At the r2SCAN level, an O atom (bonded to 2 Ga and 2 Zn; 2.52 Å from the defect) at interstitial H (charge -1; as H on metal; nearest metals Ga at 1.7 Å, In at 2.3 Å, Ga at 2.5 Å, Ga at 2.6 Å and Zn at 3.1 Å) in non-crystalline InGaZnO4 formed by cooling at 270 kelvin per picosecond (remark: such values missed their lab check; a learned potential made the glass; usually not the lowest form at this charge) shows a quadrupole coupling C_Q of ¹⁷O of 3.75 MHz and a field-gradient asymmetry η of 0.88.
At the PBE0-D3(BJ)//ωB97X-D3(BJ) level, the reaction GaCl2(AsH3)(g) → GaCl2(g) + AsH3(g) (remark: not checked against measurements) shows a bond dissociation energy at 0 K of 0.40 eV.
According to ωB97M-V/SMD//B3LYP-D4, the intermediate in the aqueous cleavage of the Si-O bond of Si(OH)3-OSiH3 (a cluster model of SiO2) by OH⁻ (3 further explicit waters, etchant at 1 mol/L, associative path; at this point: adduct) has a Si-O Wiberg bond order (bond to the leaving group) of 0.54, an intrinsic atomic orbital charge on the central Si of 1.86 e and an intrinsic atomic orbital charge on the leaving O of -1.05 e.
According to r²SCAN+rVV10, a free-standing Hf0.5Zr0.5O2 slab (parent phase: monoclinic P21/c, orientation: (111), cation layers: 5) (Hf and Zr in alternate planes, with 3 NH3 taken up on each face per 49 Å² cell) (remark: not checked against measurements; sensitive to the arrangement of H) has a spacing between cation layers 1 and 2 (counted from the face with the higher vacuum level) of 2.831 Å, a spacing between cation layers 2 and 3 (counted from the face with the higher vacuum level) of 2.831 Å, a spacing between cation layers 3 and 4 (counted from the face with the higher vacuum level) of 2.830 Å and a spacing between cation layers 4 and 5 (counted from the face with the higher vacuum level) of 2.825 Å.
At the r²SCAN on r²SCAN+rVV10 geometries level, an O atom (bonded to H and C, and to Ti of the surface) of intact adsorbed EtOH on clean C54-TiSi2(001) (coverage 0.64 per nm²) (remark: the thin slab distorts; the surface is metastable, as it has a lower form) shows a Bader charge of O (ground state) of -1.26 e, a Bader charge of O (with the core hole, counting its charge) of -1.19 e and an adsorbate's gain of Bader electrons with the core hole (which overstates the charge transfer) of 0.49.
At the transition-state theory with Eckart tunneling on r²SCAN-D4//ωB97X-D3(BJ) level, the abstraction WCl5(g) + CH3(g) → WCl4(g) + CH3Cl(g) (remark: not checked against measurements; strong spin-orbit coupling is left out) shows a log10 of the rate constant in cm³ molecule⁻¹ s⁻¹ (100 °C, high-pressure limit) of -11.5, a log10 of the rate constant in cm³ molecule⁻¹ s⁻¹ (200 °C, high-pressure limit) of -11.6, a log10 of the rate constant in cm³ molecule⁻¹ s⁻¹ (300 °C, high-pressure limit) of -11.6 and a log10 of the rate constant in cm³ molecule⁻¹ s⁻¹ (400 °C, high-pressure limit) of -11.6.
At the r2SCAN level, N on Ge's site next to interstitial F in diamond-cubic Ge in Fd-3m (at the measured lattice, charge 0) (remark: such values missed their lab check; one k-point can split like atoms by about 0.3 eV) shows an initial-state Ge 2p binding-energy shift from the perfect crystal (one atom 4.0 Å from the defect's centre) of -0.21 eV, an initial-state Ge 2p binding-energy shift from the perfect crystal (one atom 4.1 Å from the defect's centre, the 3rd highest in value of 3 sorts there) of -0.20 eV, an initial-state Ge 2p binding-energy shift from the perfect crystal (one atom 4.1 Å from the defect's centre, the 2nd highest in value of 3 sorts there) of -0.14 eV, an initial-state Ge 2p binding-energy shift from the perfect crystal (one atom 4.1 Å from the defect's centre, the highest in value of 3 sorts there) of -0.05 eV, an initial-state Ge 2p binding-energy shift from the perfect crystal (mean over 2 atoms 4.2 Å from the defect's centre) of -0.20 eV and an initial-state Ge 2p binding-energy shift from the perfect crystal (one atom 4.5 Å from the defect's centre) of 0.02 eV.
At the r²SCAN+rVV10//rev-vdW-DF2 level, MoF3 adsorbed on the Si-terminated Mo5Si3(110) surface (remark: the same calculation in rev-vdW-DF2 missed its lab check on binding energies) shows a harmonic free energy of adsorption at 10 Pa (200 °C) of -1.89 eV, a harmonic free energy of adsorption at 10 Pa (300 °C) of -1.59 eV and a harmonic free energy of adsorption at 10 Pa (400 °C) of -1.31 eV.
According to r²SCAN-D4//ωB97X-D3(BJ), gaseous SeO2F (name: fluorodioxoselenium) (remark: not checked against measurements) has a vertical ionization energy of 11.89 eV, an adiabatic ionization energy (the cation is rearranged) of 10.93 eV, a vertical electron affinity of 3.65 eV and an anion vertical detachment energy of 4.29 eV.
According to PBEsol ΔSCF on HSE06 geometries, an O atom (bonded to 1 Al at 1.77 Å and 2 Hf at 2.05 to 2.57 Å; 1.6 Å from the defect's centre; 0.5 Å into the amorphous HfO2 from the interface) at an O vacancy (charge +2; 1.0 Å into the amorphous Al2O3 from the interface) in a stack of a-HfO2 on a-Al2O3 (remark: atoms' shifts narrowly missed their lab check; one small model of the interface; includes a wider rearrangement of the stack) has a core-level O 1s binding-energy shift (relative to the mean line inside the amorphous HfO2 without the defect) of 0.49 eV, an initial-state part of the O 1s shift (relative to the mean line inside the amorphous HfO2 without the defect) of 0.22 eV and a final-state (screening) part of the O 1s shift (relative to the mean line inside the amorphous HfO2 without the defect) of 0.27 eV.
According to B2GP-PLYP-D3(BJ)//ωB97X-D3(BJ), the gas-phase dissociative ionization e⁻ + SnMe2Br2 → SnMe2Br⁺ + Br + 2 e⁻ (remark: not checked against measurements) has a thermochemical threshold energy at 0 K of 10.35 eV.
At the r²SCAN+rVV10 level, scandium- and vanadium-doped TiO2 anatase (1 Sc and 1 V in place of titanium in 16 formula units) (lowest arrangement found, stress-free, space group P1, the ideal anatase cell's axes a ≤ b) (remark: not checked against measurements; the cell is polar, so this may be a frozen ferroelectric's response; includes local shifts around the defects) shows an ionic polarization from formal charges of 4.5 μC/cm².
According to r²SCAN+rVV10, one NH3 molecule in hydrogenated amorphous silicon carbide (SiC:H) with 42% H (modelled as Si40C44H60) (at one cell's bottleneck, centred 1.47 Å from the nearest atom of the undisturbed glass, closest contact H to H 1.58 Å) (remark: the glass is a bond-switching model; a lower path may be missing) has a length of the hop over the barrier of 3.8 Å, a largest net move of an atom of the glass in the hop over the barrier of 0.6 Å, a barrier of that single hop from its shallower side (at coarser settings) of 1.19 eV and a barrier of that single hop from its deeper side (at coarser settings) of 1.28 eV.
At the r2SCAN level, Pca2₁ HfO2 with Ga on 12.5% and Nb on 12.5% of the cation sites (stress-free, one quasi-random Hf24Ga4Nb4O64 cell, single domain, axis 1 the long one and 3 along the polarization as counted from fluorite) (remark: not checked against measurements) shows an elastic constant C11 of 127 GPa, an elastic constant C22 of 339 GPa, an elastic constant C33 of 358 GPa, an elastic constant C23 of 104 GPa, an elastic constant C13 of 9 GPa and an elastic constant C12 of 34 GPa.
At the r²SCAN+rVV10 level, a full inhibitor layer of benzoic acid (bound by PhCOOH → C7H5O2* + ½ H2) on clean Cu(111) surface (1.48 nm² cell, 5.4 molecules per nm²) shows a work function of 3.13 eV.
At the r2SCAN level, Er substituting for C in 4H-carborundum (4H polytype, quasi-cubic (k) C site, charge +3, Er relaxed off the site, like an interstitial beside a vacancy) shows a distance from Er to Si (the nearest Si among the neighbors of Er and of its starting site) of 2.35 Å, a stretching force constant between Er and Si (the nearest Si among the neighbors of Er and of its starting site) of 15.6 eV/Å², a distance from Er to Si (the 2nd nearest Si among the neighbors of Er and of its starting site) of 2.37 Å, a stretching force constant between Er and Si (the 2nd nearest Si among the neighbors of Er and of its starting site) of 17.7 eV/Å², a distance from Er to C (the 2 nearest C among the neighbors of Er and of its starting site) of 2.42 Å and a stretching force constant between Er and C (the 2 nearest C among the neighbors of Er and of its starting site) of 5.6 eV/Å².
At the CCSD(T)//ωB97X-D3(BJ) level, the ionizing collision of an electron with a free ZrCl2Br molecule producing ZrCl2 + Br⁺ + 2e (remark: not checked against measurements) shows a thermochemical threshold energy at 0 K of 16.28 eV.
At the LAK + Landauer transport level, titanium replacing aluminum at a Σ5 (310)[001] symmetrical tilt boundary in CsCl-structured NiAl (1.29 solute atoms per nm²) (remark: the same calculation in r2SCAN missed its lab check on pure metals' clean boundaries; may not be converged) shows a specific resistance added to the clean boundary's of 0.163 fΩ m², a specific resistance of 0.758 fΩ m², a mean electron reflection probability of 43.1 % and a Landauer conductance per area of 0.5681 ×10¹⁵ S/m².
According to r²SCAN+rVV10, Y-doped wurtzite GaN with Y on 33.3% of cation sites ((0001) film at -3% biaxial strain, one quasi-random Ga32Y16N48 cell) (remark: not checked against measurements) has a longitudinal sound speed along c at open circuit of 6.88 km/s.
At the RPBE//rev-vdW-DF2 level, the SiFI3* → SiFI2* + I* step on ruthenium/silicon-terminated CsCl-type RuSi(110) (remark: not checked against measurements) shows a reaction energy (each species adsorbed separately) of -1.80 eV.
At the LDA level, perovskite-type SrTiO3 in which calcium replaces 4 of the strontium atoms in 8 formula units (one quasi-random cell, (001) film at 0% biaxial strain, space group Pm, pseudocubic axes a ≤ b) (remark: the same calculation in PBEsol on the r2SCAN+rVV10 structure missed its lab check; for one orientation of the dopants) shows an optical permittivity along a of 5.83, an optical permittivity along b of 6.14 and an optical permittivity along c of 6.20.
At the r2SCAN level, the (V_Ti–Al_Ti) defect complex in α-Ti in P63/mmc (in the lowest form on its migration path) (remark: a rival form or path lies close; the same calculation in PBEsol missed its lab check) shows a lowest principal value of the elastic dipole (positive if it expands the crystal) of -7.6 eV, a middle principal value of the elastic dipole (positive if it expands the crystal) of -6.2 eV and a highest principal value of the elastic dipole (positive if it expands the crystal) of -5.3 eV.
At the transition-state theory on ωB97M(2)//PBE0-D3(BJ) level, the gas-phase reaction BH2Br → BH + HBr (remark: not checked against measurements; the saddle lies below the separated products) shows a log10 of the high-pressure rate constant in s⁻¹ (200 °C) of -32.6, a log10 of the high-pressure rate constant in s⁻¹ (300 °C) of -24.3 and a log10 of the high-pressure rate constant in s⁻¹ (400 °C) of -18.5.
At the ωB97M-V//ωB97X-D3(BJ) level, the gas-phase dissociative electron attachment e⁻ + ZnEt(OSiMe3) → ZnEt + OSiMe3⁻ (remark: not checked against measurements) shows a thermochemical threshold energy at 0 K of 1.65 eV.
At the harmonic transition-state theory on optB88-vdW//rev-vdW-DF2 level, the reaction Ru(Cp)* + O* → Ru(cyclo[CCHCHCHCH])* + OH* on Ru(10-15) (remark: the same calculation in rev-vdW-DF2 missed its lab check on barriers; the barrier may be far too high, as the path may not begin at the reactant's lowest pose) shows a log10 of the forward rate constant in s⁻¹ (200 °C, per site at unit coverages) of -2.9, a log10 of the forward rate constant in s⁻¹ (300 °C, per site at unit coverages) of -0.1, a log10 of the forward rate constant in s⁻¹ (400 °C, per site at unit coverages) of 1.9 and a log10 of the backward rate constant in s⁻¹ (300 °C, per site at unit coverages) of 3.5.
According to r²SCAN+rVV10, the reaction [C4H9O3P]H* + HfI4 → [C4H9O3P]HfI3* + HI at a full inhibitor layer of butylphosphonic acid (bound by BuPO3H2 + OH* → PC4H10O3* + H2O; 3.3 per nm²), less one molecule per cell, on a-HfO2 with an OH site density of 6.7 sites/nm² (1.19 nm² cell) (remark: not checked against measurements; one patch of a glass that a learned potential made) has a transition-state energy (relative to the separated reactants) of -0.62 eV, an activation barrier (from the adsorbed state) of 0.90 eV, a reaction energy (from the separated reactants to the adsorbed products) of -1.94 eV and a reaction energy (from the separated reactants to the separated products) of -1.24 eV.
At the r2SCAN level, an N-vacancy defect near the interface of pseudomorphically strained Al0.25Ga0.75N on GaN(0001) (3.6 Å into the GaN from interface 2, the N face, (000-1), of GaN against Al0.25Ga0.75N, at a site bonded to 4 Ga) (remark: one site in one model; the same calculation in HSE06 missed its lab check) shows an effective correlation energy U (charge +2) of -0.05 eV, an effective correlation energy U (charge +1) of 2.52 eV and an effective correlation energy U (charge 0) of 0.16 eV.
According to r²SCAN+rVV10, the reaction NH3(g) → NH2* + H* (dissociative adsorption) at the two atoms of one dimer (bare Si and bare Si) on adsorbate-free Si(001)-(2×1) (2.36 nm² cell) has a N-Si distance at the transition state (a bond that the reaction forms) of 1.84 Å, a H-Si distance at the transition state (a bond that the reaction forms) of 1.79 Å, a N-H distance at the transition state (a bond that the reaction breaks) of 1.44 Å and a lower bound on the transition state's imaginary frequency of 1383 cm-1.
According to LC-ωPBE-D3(BJ)/SMD//B3LYP-D4 with no outer waters and a literature proton hydration energy, the aqueous half-reaction [CeF2(H2O)6]²⁺ + e⁻ ⇌ [CeF2(H2O)6]⁺ (remark: the same calculation in ωB97M-V/SMD missed its lab check; the method's mean absolute error on like measurements is 0.44 V) has a standard reduction potential vs SHE of 1.88 V.
At the transition-state theory on HSE06-D3(BJ)//r²SCAN+rVV10 level, the reaction [CH3O3S]* + Hf(NMe2)4 → NMe2* + [CH3O3S]Hf(NMe2)3 (Hf(NMe2)4 = tetrakis(dimethylamido)hafnium) at a full inhibitor layer of methanesulfonic acid (bound by MeSO3H + OH* → CH3SO3* + H2O; 3.4 per nm²) on amorphous SiO2 with 4.1 OH per nm² (1.45 nm² cell, gas at 10 Pa) (remark: not checked against measurements; one patch of a glass that a learned potential made; the separated products may be too high; the slab has a lower form; with estimated vibrations) shows a Arrhenius activation energy of desorption of the gaseous product (250 °C) of 0.91 eV and a log10 of the rate constant of desorption of the gaseous product in s⁻¹ (250 °C) of 12.3.
At the ωB97M-V//ωB97X-D3(BJ) level, the gas-phase dissociation WO2H⁺ → WO2 + H⁺ (remark: not checked against measurements; spin-contaminated) shows a dissociation energy at 0 K of 7.69 eV.
According to ωB97M-V//ωB97X-D3(BJ), the gas-phase dissociative ionization e⁻ + SnMe2(OH) → SnMe2 + OH⁺ + 2 e⁻ (remark: not checked against measurements) has a thermochemical threshold energy at 0 K of 15.79 eV.